Relaxed structures from a DFT study of As on Ga's site next to Mg on Ga's site in GaAs (F-43m)

They can include metastable forms, forms that only their symmetry keeps from distorting, and reference structures, such as a clean host or a free molecule. Many lattices were held, and may come from another functional. Learned potentials proposed many of the starting structures, and made any amorphous part.

A supercell with the defect (109 As, 106 Ga and 1 Mg atoms, charge +1), relaxed in r2SCAN:
216
Lattice="0 0 -17.0037 17.0042 0 0 0 -17.0043 0" pbc="T T T"
Ga 5.686 -16.997 -16.97
Ga 11.319 -16.99 -16.988
Ga 8.512 -14.156 -17
Ga 14.148 -14.147 -16.989
Ga 0.002 -11.337 -16.999
Ga 5.671 -11.34 -17.002
Ga 11.335 -11.335 -17.002
Ga 2.851 -8.511 -16.987
Mg 2.863 -2.892 -16.976
Ga 8.493 -2.835 -17
Ga 14.154 -2.776 -16.979
Ga 0.058 -5.703 -16.941
As 1.425 -15.611 -15.598
As 7.104 -15.567 -15.586
As 12.75 -15.584 -15.582
As 4.25 -12.757 -15.588
As 15.588 -12.752 -15.584
As 9.924 -12.746 -15.584
As 1.418 -9.921 -15.584
As 7.086 -9.92 -15.586
As 12.749 -9.923 -15.585
As 4.254 -7.078 -15.584
As 9.92 -7.085 -15.587
As 15.562 -7.094 -15.596
As 12.763 -4.255 -15.596
As 7.079 -4.249 -15.585
As 9.915 -1.417 -15.585
As 15.594 -1.417 -15.564
As 1.374 -4.298 -15.51
As 4.288 -1.359 -15.55
Ga 2.868 -16.997 -14.152
Ga 8.501 -17.001 -14.164
Ga 14.164 -16.997 -14.159
Ga 0.003 -14.183 -14.181
Ga 5.672 -14.169 -14.166
Ga 11.333 -14.166 -14.164
Ga 2.836 -11.34 -14.167
Ga 8.501 -11.334 -14.167
Ga 14.171 -11.336 -14.166
Ga 0.005 -8.5 -14.169
Ga 5.667 -8.5 -14.171
Ga 11.334 -8.502 -14.169
Ga 8.497 -5.663 -14.174
Ga 14.171 -5.668 -14.161
Ga 5.671 -2.806 -14.167
Ga 11.338 -2.829 -14.173
Ga 2.817 -5.689 -14.144
Ga 16.995 -2.869 -14.135
As 9.92 -15.585 -12.75
As 15.589 -15.587 -12.752
As 1.415 -12.758 -12.757
As 7.087 -12.751 -12.751
As 12.753 -12.752 -12.751
As 4.252 -9.92 -12.752
As 9.918 -9.918 -12.752
As 15.586 -9.918 -12.755
As 7.084 -7.083 -12.754
As 12.751 -7.086 -12.753
As 9.921 -4.251 -12.756
As 4.253 -4.249 -12.76
As 1.42 -1.417 -12.757
As 12.751 -1.416 -12.751
As 4.252 -15.567 -12.734
As 1.418 -7.109 -12.729
As 15.563 -4.254 -12.725
As 7.098 -1.417 -12.74
Ga 5.674 -17.001 -11.337
Ga 11.334 -17.002 -11.335
Ga 2.838 -14.156 -11.327
Ga 8.503 -14.168 -11.335
Ga 14.172 -14.169 -11.337
Ga 0.002 -11.339 -11.338
Ga 5.671 -11.334 -11.337
Ga 11.334 -11.336 -11.337
Ga 2.835 -8.517 -11.322
Ga 8.499 -8.501 -11.339
Ga 14.169 -8.506 -11.338
Ga -0.001 -5.676 -11.335
Ga 5.665 -5.663 -11.341
Ga 11.331 -5.67 -11.339
Ga 2.838 -2.835 -11.345
Ga 8.511 -2.833 -11.327
Ga 14.155 -2.836 -11.324
Ga 0.008 -0.003 -11.343
As 1.416 -15.585 -9.922
As 7.088 -15.585 -9.918
As 12.753 -15.586 -9.919
As 9.919 -12.752 -9.919
As 15.587 -12.756 -9.917
As 4.254 -12.746 -9.915
As 1.414 -9.922 -9.91
As 7.086 -9.918 -9.92
As 12.752 -9.92 -9.92
As 4.251 -7.085 -9.918
As 9.917 -7.086 -9.921
As 15.586 -7.089 -9.919
As 1.419 -4.252 -9.924
As 7.082 -4.251 -9.917
As 12.744 -4.253 -9.917
As 4.253 -1.418 -9.923
As 9.927 -1.415 -9.912
As 15.586 -1.414 -9.924
Ga 2.849 -16.99 -8.519
Ga 8.503 -17.002 -8.504
Ga 0.006 -14.172 -8.502
Ga 5.674 -14.166 -8.505
Ga 11.335 -14.169 -8.503
Ga 2.836 -11.335 -8.503
Ga 8.502 -11.336 -8.504
Ga 14.169 -11.338 -8.505
Ga 5.669 -8.502 -8.504
Ga 11.331 -8.507 -8.507
Ga 16.999 -8.5 -8.498
Ga 2.833 -5.667 -8.508
Ga 8.499 -5.67 -8.507
Ga 14.156 -5.684 -8.517
Ga 0.001 -2.834 -8.524
Ga 5.665 -2.83 -8.5
Ga 11.338 -2.839 -8.5
Ga 14.172 -0.001 -8.511
As 4.256 -15.584 -7.088
As 9.919 -15.586 -7.085
As 15.579 -15.592 -7.081
As 7.087 -12.752 -7.085
As 12.752 -12.753 -7.086
As 1.415 -12.747 -7.09
As 4.253 -9.923 -7.089
As 9.918 -9.92 -7.086
As 15.587 -9.922 -7.086
As 1.421 -7.077 -7.076
As 7.085 -7.086 -7.087
As 12.75 -7.09 -7.088
As 4.242 -4.255 -7.075
As 9.922 -4.253 -7.094
As 15.583 -4.255 -7.107
As 1.42 -1.414 -7.106
As 7.087 -1.417 -7.087
As 12.755 -1.408 -7.083
Ga 0.055 -16.975 -5.697
Ga 5.679 -16.997 -5.674
Ga 8.501 -14.17 -5.666
Ga 14.171 -14.162 -5.667
Ga 2.848 -14.147 -5.69
Ga 0.001 -11.335 -5.67
Ga 5.672 -11.336 -5.668
Ga 11.333 -11.338 -5.669
Ga 2.834 -8.519 -5.676
Ga 8.5 -8.506 -5.67
Ga 14.159 -8.517 -5.679
Ga 5.678 -5.669 -5.667
Ga 11.321 -5.684 -5.682
Ga 16.954 -5.686 -5.686
Ga 14.134 -2.889 -5.704
Ga 2.859 -2.776 -5.684
Ga 8.514 -2.836 -5.683
Ga 11.327 -0.001 -5.666
As 12.757 -15.591 -4.259
As 1.42 -15.547 -4.271
As 9.921 -12.756 -4.252
As 15.585 -12.748 -4.253
As 1.418 -9.923 -4.251
As 7.083 -9.918 -4.252
As 12.752 -9.922 -4.251
As 4.242 -7.094 -4.276
As 9.919 -7.089 -4.252
As 15.586 -7.104 -4.252
As 1.433 -4.264 -4.255
As 7.113 -4.254 -4.275
As 12.732 -4.255 -4.255
As 9.914 -1.414 -4.253
As 15.546 -1.396 -4.292
As 7.086 -15.587 -4.249
As 4.254 -12.752 -4.25
As 4.274 -1.417 -4.245
Ga 2.83 -16.979 -2.898
Ga 14.152 -5.686 -2.884
As 16.982 -2.809 -2.856
Ga 14.141 -16.975 -2.779
Ga 5.658 -14.183 -2.831
Ga 11.336 -14.172 -2.828
Ga -0.001 -14.149 -2.835
Ga 2.839 -11.337 -2.832
Ga 8.5 -11.339 -2.832
Ga 14.169 -11.335 -2.834
Ga 0.008 -8.516 -2.826
Ga 5.669 -8.5 -2.829
Ga 11.34 -8.5 -2.839
Ga 2.897 -5.704 -2.777
Ga 8.504 -5.676 -2.835
Ga 5.703 -2.869 -2.843
Ga 11.314 -2.834 -2.834
Ga 8.495 -0.003 -2.827
As 4.328 -4.298 -1.461
As 1.377 -1.378 -1.457
As 4.24 -15.611 -1.409
As 9.916 -15.585 -1.418
As 15.567 -15.547 -1.414
As 1.42 -12.751 -1.415
As 7.081 -12.758 -1.419
As 12.748 -12.747 -1.419
As 4.254 -9.921 -1.416
As 9.928 -9.922 -1.42
As 15.587 -9.923 -1.416
As 1.424 -7.099 -1.41
As 7.109 -7.109 -1.416
As 12.762 -7.077 -1.414
As 9.914 -4.252 -1.415
As 15.584 -4.264 -1.401
As 7.081 -1.417 -1.414
As 12.732 -1.414 -1.414
Ga 16.94 -16.979 -0.004
Ga 2.833 -14.177 -0.001
Ga 8.516 -8.517 0.001
Ga 14.162 -8.519 0
Ga 5.695 -5.689 -0.017
Ga 11.331 -5.666 -0.002
